Calculated properties

crystal & symmetry & system & functional & result & measured \\
\hline
Co2Al5 & P63/mmc & +1.5% biaxial strain in the (0001) plane & r²SCAN & lattice constant a 7.719 Å; lattice constant c 7.460 Å; density 4.362 g/cm³; mean distance to the nearest neighbour 2.390 Å; shortest distance from Co to its first shell of neighbours 2.343 Å; longest distance from Co to its first shell of neighbours 2.954 Å & unstrained Co2Al5 (P63/mmc): a = 7.672, c = 7.605 Å; unstrained Co2Al5 (P63/mmc): density = 4.329 g/cm³ (X-ray) \\
HfZrTi2N4 & Pmmm & +1.2% biaxial strain in the (100) plane & GGA-PBEsol & lattice constant a 3.084 Å; lattice constant b 4.436 Å; lattice constant c 6.291 Å; density 8.133 g/cm³; mean distance to the nearest neighbour 2.192 Å; shortest distance from Hf to its first shell of neighbours 2.179 Å & - \\
IGZO (InGaZnO4) & R3m, no. 160 & uniaxial strain ∥ [0001]: -3% & LDA & lattice constant a 3.312 Å; lattice constant c 24.72 Å; density 6.658 g/cm³; mean distance to the nearest neighbour 1.947 Å; shortest distance from In to its first shell of neighbours 2.158 Å; longest distance from In to its first shell of neighbours 2.172 Å & InGaZnO4 (amorphous): density = 5.9 g/cm³ (film, X-ray reflectivity) \\
WMoSe4 & P-6m2 & -1.2% biaxial strain in the (0001) plane & rev-vdW-DF2 & lattice constant a 3.263 Å; lattice constant c 13.13 Å; density 8.169 g/cm³; mean distance to the nearest neighbour 2.535 Å; shortest distance from Se to its first shell of neighbours 2.532 Å; longest distance from Se to its first shell of neighbours 2.539 Å & - \\
Sn2CSi5 & Cmm2 & -3% uniaxial strain along [100] & GGA-PBEsol & lattice constant a 7.317 Å; lattice constant b 7.771 Å; lattice constant c 5.632 Å; density 4.043 g/cm³; mean distance to the nearest neighbour 2.185 Å; shortest distance from C to its first shell of neighbours 1.955 Å & - \\
HZO (HfZrO4) & P21/m, no. 11 & uniaxial strain ∥ [100]: +0.5% & GGA-PBEsol & lattice constant a 5.179 Å; lattice constant b 3.568 Å; lattice constant c 7.133 Å; density 8.407 g/cm³; mean distance to the nearest neighbour 2.062 Å; shortest distance from Hf to its first shell of neighbours 2.055 Å & - \\
CaMgTe2 & P3m1, no. 156 & ε_biax = +2.4% in the (0001) plane & GGA-PBEsol & lattice constant a 4.853 Å; lattice constant c 7.577 Å; density 3.434 g/cm³; mean distance to the nearest neighbour 2.857 Å; shortest distance from Mg to its first shell of neighbours 2.779 Å; longest distance from Mg to its first shell of neighbours 2.892 Å & - \\
SnGeTe2 & R3m, no. 160 & - & LDA & lattice constant a 4.257 Å; lattice constant c 21.10 Å; density 6.720 g/cm³; mean distance to the nearest neighbour 2.953 Å & - \\